Computed values

Nb-Ir-In compound NbIrIn (P$\bar{6}$2m), (10$\bar{1}$0) slab, film thickness 6.7 Å
functional: DFT-HSE06
work function: 4.39 eV

Nb-W compound Nb$_{3}$W$_{4}$ (R$\bar{3}$m)
functional: mTASK
density of states within about 0.4 eV of the Fermi level: 0.524 states/eV per atom

Hf-Pt compound Hf$_{3}$Pt (Pm$\bar{3}$n)
functional: r²SCAN-L
density of states within about 0.4 eV of the Fermi level: 1.054 states/eV per atom

In$_{3}$Se$_{2}$S$_{2}$ (C2/m), (1 1 0) slab, film thickness 3.7 Å
functional: PET-OMat-S (machine-learned potential)
surface energy: 0.26 J/m²

Zr$_{2}$S$_{3}$ (zirconium sulfide) (C2/m), (0 1 0) slab, film thickness 16.1 Å
functional: r²SCAN+SOC
work function: 4.10 eV

Ca-Pt-In-Ga compound Ca$_{2}$Pt$_{3}$InGa$_{4}$ (C222), germanium substituting for gallium (site 1 of 3), substituted fraction x = 1/12
functional: DFT-PBEsol
density of states within about 0.4 eV of the Fermi level: 0.450 states/eV per atom

NiTi martensite, (1 0 0) slab, film thickness 11.3 Å
functional: DFT-PBEsol
surface energy: 2.35 J/m²

Ta3WRu2 (Imma), (001) surface, 13.4 Å film
functional: DFT-PBEsol
density of states within about 0.2 eV of the Fermi level: 0.684 states/eV per atom

SnZrBr$_{6}$ (tin zirconium bromide) (C2/m), nanosheet, 1L
functional: rVV10
cleavage energy: 0.26 J/m²

ScIn$_{3}$Al$_{4}$N$_{8}$ (scandium indium aluminum nitride) (C2), neutral vacancy on the indium sublattice (site 1 of 2), 32-atom cell, chemical potentials of the pure elements
functional: DFT-r2SCAN
remark: doubtful: the cell, or its vacuum, may be too small for this result
defect formation energy: 5.49 eV

MgRuO$_{4}$ (magnesium ruthenium oxide) (P2/c), (0 0 1) slab, film thickness 10.1 Å
functional: HSE03
remark: doubtful
calculated smallest direct gap: 0.352 eV

Hf$_{5}$Ti$_{2}$C$_{7}$ (hafnium titanium carbide) (P$\bar{1}$), phosphorus substituting for carbon (site 2 of 4), substituted fraction x = 1/14
functional: DFT-HSE06
density of states within about 0.4 eV of the Fermi level: 0.114 states/eV per atom

ZrS2I2 (P-1)
functional: r²SCAN+D3(BJ)
hole mass (harmonic mean over directions): 1.492 m_e

PbO$_{2}$ (lead oxide) (Pnma), gallium substituting for lead, substituted fraction x = 1/8
functional: DFT-HSE06
remark: doubtful: it includes the strain energy of another functional's geometry
substitution energy: 0.16 eV

HfZr3S8 (R-3m), sheet, 1 layer
functional: HSE06+D3
calculated band gap: 1.99 eV

Ti4Fe5Ga (P4/mmm), (110) surface, 4.1 Å film
functional: DFT-r2SCAN
remark: doubtful
surface energy: 1.89 J/m²

Ta-Nb-V compound Ta$_{3}$NbV (C2/m)
functional: OFR2
calculated band gap: 0.00 eV

Ti-Mo-Zn compound Ti$_{3}$Mo$_{2}$Zn (P4/mmm)
functional: DFT-r2SCAN
remark: doubtful: the average over energy may be far from the value at the Fermi level itself, and can even change the other way
density of states within about 0.2 eV of the Fermi level: 1.124 states/eV per atom

Cd$_{2}$HgSeTe$_{2}$ (C2), arsenic substituting for tellurium, substituted fraction x = 1/8
functional: optPBE-vdW
remark: doubtful: it includes the strain energy of another functional's geometry
substitution energy: 1.15 eV

Ta3Nb2VAs3P3 (C2)
functional: SCAN
remark: doubtful: it includes the strain energy of another functional's geometry
energy of formation: -0.76 eV per atom

SrMg$_{2}$As$_{2}$ (strontium magnesium arsenide) (P$\bar{3}$m1), (10$\bar{1}$1) slab, film thickness 10.1 Å
functional: BEEF-vdW
surface energy: 0.55 J/m²

Ti4CoCu3 (I4mm)
functional: DFT-PBEsol
density of states within about 0.2 eV of the Fermi level: 0.831 states/eV per atom
shear modulus (Hill average): 60.41 GPa
Young's modulus (Hill average): 160.0 GPa
elastic constant C11: 247.5 GPa
elastic constant C12: 80.16 GPa
elastic constant C13: 129.4 GPa

Ru2Co2CuAl5 (P4/mmm), (110) surface, 6.3 Å film
functional: DFT-HSE06
calculated band gap: 0.00 eV

Zr-Pt-Cu-Al compound Zr$_{3}$PtCu$_{2}$Al$_{3}$ (P$\bar{6}$2m), (10$\bar{1}$0) slab, film thickness 11.4 Å
functional: DFT-HSE06
remark: doubtful: it includes the strain energy of another functional's geometry
surface energy: 2.17 J/m²

Ni-Cu compound Ni$_{2}$Cu$_{13}$ (P$\bar{1}$), (0 0 1) slab, film thickness 13.9 Å
functional: HISS
calculated band gap: 0.00 eV

HfTaC$_{2}$ (hafnium tantalum carbide) (R$\bar{3}$m)
functional: WC
density of states within about 0.4 eV of the Fermi level: 0.273 states/eV per atom

Ag$_{4}$HgGe$_{2}$S$_{7}$ (Cc), platinum substituting for silver (site 4 of 4), substituted fraction x = 1/8
functional: r²SCAN+D3(BJ)-ATM
net spin moment of the cell: 1 μB
largest spin moment on one atom: 0.443 μB

Sr-Ag-Zn-In compound SrAgZn$_{2}$In (Imm2), (1 0 0) slab, film thickness 6.5 Å
functional: DFT-PBEsol
surface energy: 0.83 J/m²

Ir-Rh compound IrRh$_{8}$ (I4/mmm), (0 0 1) slab, film thickness 3.8 Å
functional: DFT-HSE06
work function: 5.18 eV

hexagonal PdTe, (10$\bar{1}$0) slab, film thickness 3.6 Å
functional: SOGGA
surface energy: 0.53 J/m²

Co-Pd-Ni compound Co$_{3}$Pd$_{2}$Ni$_{3}$ (P3m1), iron substituting for nickel (site 2 of 3), 16.7% Fe-doped
functional: DFT-r2SCAN
density of states within about 0.4 eV of the Fermi level: 0.977 states/eV per atom
spin polarisation near the Fermi level: -69.83 %
net spin moment of the cell: 19.15 μB
largest spin moment on one atom: 3.006 μB

Mg$_{2}$C$_{3}$ (magnesium carbide) (C2/m), silver substituting for magnesium, substituted fraction x = 1/24
functional: DFT-PBEsol
remark: doubtful
substitution energy: 2.76 eV